| crystal | symmetry | system | functional | remark | result | experiment |
|---|---|---|---|---|---|---|
| ordered GaAs₀.₇₅Sb₀.₂₅ | Pm | - | GFN1-xTB (tight binding) | - | V/N 25 Å³/atom | - |
| SrMgGa | Pnma | - | LDA | - | D(E) averaged from about 0.4 eV below to about 0.4 eV above E_F 0.715 states/eV per atom | - |
| cubic CaSiO₃ perovskite | Pm-3m | - | r2SCAN | - | Hill shear modulus 170.8 GPa; Hill-averaged Young's modulus 415.4 GPa; second-order elastic constant C11 391.1 GPa; second-order elastic constant C12 169.9 GPa; second-order elastic constant C44 228.6 GPa; Poisson's ratio (Hill) 0.216 | - |
| TiCrN | P4/nmm | neutral Cr vacancy, 24-atom cell | r2SCAN+rVV10 | doubtful | D(E) averaged from about 0.4 eV below to about 0.4 eV above E_F 0.405 states/eV per atom; DOS spin polarization near E_F -3.38 %; total spin magnetic moment of the cell 2.512 Bohr magnetons; maximum spin magnetic moment on a single atom 1.998 Bohr magnetons | - |
| YScCu | I4mm | neutral yttrium-on-copper antisite (Y_Cu), calculated in a cell of 27 atoms | r2SCAN+SOC | - | D(E) averaged from about 0.4 eV below to about 0.4 eV above E_F 1.044 states/eV per atom | - |
| LaAu4AgGa2 | R-3m | Cd substituting for Ag, 1 in 4 | HSE06 | - | D(E) averaged from about 0.4 eV below to about 0.4 eV above E_F 0.310 states/eV per atom | - |
| AuAgIn₄ | P4/mmm | (101) surface, 15.1 Å slab | r2SCAN | - | surface formation energy 0.6 J m-2 | - |
| ScAl₃As₄S₁₆ | I-4 | - | HSE06 | - | V/N 25 Å³/atom | - |
| HfMoGe | Pnma | (100) surface, 7.0 Å slab | HSE12s | - | workfunction 3.0 eV | - |
| Ca₂Ru₂BC | P4mm | - | PBEsol | doubtful | Poisson's ratio (Hill) 0.137 | - |
| SrRuRhP2 | I-4m2 | - | LDA | doubtful: it includes the strain energy of another functional's geometry | enthalpy of formation -1.0 eV atom⁻¹ | - |
| Ba₂MgAu₆Al | R-3m | (11-20) surface, 10.3 Å slab | PET-OMat-S (machine-learned potential) | - | surface formation energy 0.6 J m-2 | - |
| FeSi4As4 | P1 | - | HSE12 | - | calculated band gap E_g 1.9 eV | - |
| YPt₂Zn | P4/mmm | neutral platinum-on-yttrium antisite (Pt_Y), supercell size: 32 atoms, reference: pure elements | r2SCAN+SOC | - | formation enthalpy 2.7 eV | - |
| LaCuO3 | R-3c | Zn substituting for Cu, 1 in 8 | r2SCAN | - | lattice parameter along the a axis 5.496 Å; unit-cell edge length c 13.21 Å; doped-site bond distance d_avg, averaged over the 6 nearest neighbours 2.020 Å; relative variation of the volume per atom 0.628 % | - |
| Sr₃Ga₂P₄ | C2/c | - | HSE06 | - | lattice parameter along the a axis 13.20 Å; unit-cell parameter b 10.21 Å; unit-cell edge length c 6.653 Å; density 3.896 g/cm³; average nearest-neighbor distance 2.601 Å; lattice angle β of the conventional cell 90.37 degrees | density 3.931 g/cm³ (monoclinic, single crystal, 200 K, X-ray density) |